First-principles data

According to r²SCAN+rVV10, Pr4CuBr5 (praseodymium copper bromide) (space group C2/m) has a Pr 5d partial density of states at the Fermi level per eV per Pr atom of 0.87, a Cu 3d partial density of states at the Fermi level per eV per Cu atom of 0.14 and a Br 4p partial density of states at the Fermi level per eV per Br atom of 0.034.
At the DFT-r2SCAN level, intermetallic BaMgAgZn2 (space group Imm2) shows a Ba 5d partial density of states at the Fermi level per eV per Ba atom of 1.02, an Ag 4d partial density of states at the Fermi level per eV per Ag atom of 0.031 and a Zn 3d partial density of states at the Fermi level per eV per Zn atom of 0.005.
According to DFT-r2SCAN, intermetallic Zr2Pt9Cu (space group P4/mmm) has a Zr 4d partial density of states at the Fermi level per eV per Zr atom of 0.34, a Pt 5d partial density of states at the Fermi level per eV per Pt atom of 0.72 and a Cu 3d partial density of states at the Fermi level per eV per Cu atom of 0.50.
According to DFT-r2SCAN, intermetallic Fe7Ir (space group P4/mmm) has a Fe 3d partial density of states at the Fermi level per eV per Fe atom of 0.59 and an Ir 5d partial density of states at the Fermi level per eV per Ir atom of 0.40.
According to r²SCAN+rVV10, La5GeTe4 (space group I4/m) has a La 5d partial density of states at the Fermi level per eV per La atom of 0.78, a La 4f partial density of states at the Fermi level per eV per La atom of 0.15, a Ge 4s partial density of states at the Fermi level per eV per Ge atom of 0.003, a Ge 4p partial density of states at the Fermi level per eV per Ge atom of 0.14, a Te 5s partial density of states at the Fermi level per eV per Te atom of 0.004 and a Te 5p partial density of states at the Fermi level per eV per Te atom of 0.067.
At the DFT-r2SCAN level, CoNi8 (space group I4/mmm) shows a Co 3d partial density of states at the Fermi level per eV per Co atom of 0.78 and a Ni 3d partial density of states at the Fermi level per eV per Ni atom of 0.73.
According to DFT-r2SCAN, LiMgGe (lithium magnesium germanide) (space group Pmmn) has a Ge 4s partial density of states at the Fermi level per eV per Ge atom of 0.021 and a Ge 4p partial density of states at the Fermi level per eV per Ge atom of 0.35.
According to DFT-r2SCAN, LiRh2Si (lithium rhodium silicide) (space group Fm-3m) has a Rh 4d partial density of states at the Fermi level per eV per Rh atom of 0.31 and a Si 3p partial density of states at the Fermi level per eV per Si atom of 0.15.
At the DFT-r2SCAN level, V4AlSnC2 (space group P-6m2) shows a V 3d partial density of states at the Fermi level per eV per V atom of 0.91, an Al 3p partial density of states at the Fermi level per eV per Al atom of 0.083, a Sn 5s partial density of states at the Fermi level per eV per Sn atom of 0.025, a Sn 5p partial density of states at the Fermi level per eV per Sn atom of 0.14 and a C 2p partial density of states at the Fermi level per eV per C atom of 0.046.
According to DFT-r2SCAN, Ca3InH2 (calcium indium hydride) (space group Cmcm) has a Ca 3d partial density of states at the Fermi level per eV per Ca atom of 0.30, an In 5s partial density of states at the Fermi level per eV per In atom of 0.009, an In 5p partial density of states at the Fermi level per eV per In atom of 1.21 and a H 1s partial density of states at the Fermi level per eV per H atom of 0.014.
At the r²SCAN+rVV10 level, Y4MgTe5 (space group I4/m) shows an Y 4d partial density of states at the Fermi level per eV per Y atom of 0.94, a Te 5s partial density of states at the Fermi level per eV per Te atom of 0.008 and a Te 5p partial density of states at the Fermi level per eV per Te atom of 0.072.
According to DFT-r2SCAN, intermetallic Sc5RuZn4 (space group P4/mmm) has a Sc 3d partial density of states at the Fermi level per eV per Sc atom of 0.88, a Ru 4d partial density of states at the Fermi level per eV per Ru atom of 0.19 and a Zn 3d partial density of states at the Fermi level per eV per Zn atom of 0.017.